[PBEsol ΔSCF on r²SCAN+rVV10 geometries] bare (110)-oriented molybdenum surface, surface Mo atom (bonded to 10 Mo, and to Ti and I of the adsorbate; level with the adsorbate-free surface's top heavy atom; one of 4 alike) beside reacted TiI4 (split into I3Ti (on Mo) and I (on Mo)), adsorption density 0.89 nm⁻² (remark: its lab check passed, but had no case like this; other products may be lower): Mo 3d5/2 BE (vs. EF, one-point calibration to experiment) = 227.57 eV, binding energy offset of the molybdenum 3d5/2 photoemission peak from the substrate's own peak = -0.33 eV